According to r2SCAN+D3(BJ), stibnite Sb₂S₃ (under uniaxial strain of +1.5% in the [001] direction) has a d_max from Sb to its first coordination shell of 2.828 angstrom and a ⟨ε⊥⟩ of -0.345 %.
According to DFT-HSE06, Mg₂SbAs₃ (#36) (at a pressure of 1.5 GPa) has a d_max from Sb to its first coordination shell of 2.634 angstrom and a volume strain εV of -2.809 %.
According to DFT-r2SCAN, Sc₄P₂SbAsO₁₆ (#71) (under uniaxial strain of +2.4% in the [010] direction) has a d_max from Sb to its first coordination shell of 2.050 angstrom and a ⟨ε⊥⟩ of -0.173 %.
According to DFT-PBEsol, NaSbV4O12 (P-1) has a d_max from Sb to its first coordination shell of 2.263 angstrom.
At the DFT-r2SCAN level, Au₆InSb (#25) (under uniaxial strain of +1.5% in the [100] direction) shows a d_max from Sb to its first coordination shell of 3.059 angstrom.
According to DFT-r2SCAN, Tl2AgSb (Amm2) (at 0.5 GPa) has a d_max from Sb to its first coordination shell of 3.291 angstrom and a volume strain εV of -1.671 %.
At the DFT-r2SCAN level, Cs4Mg2Cd2Sb3As (Fmm2) (at 0.5 GPa) shows a d_max from Sb to its first coordination shell of 2.975 angstrom and a volume strain εV of -2.395 %.
At the HSE06+D3 level, SbAlCl₆ (#12) (+1% (010) biaxial strain) shows a d_max from Sb to its first coordination shell of 2.317 angstrom and a lattice strain perpendicular to the (010) planes of -0.474 %.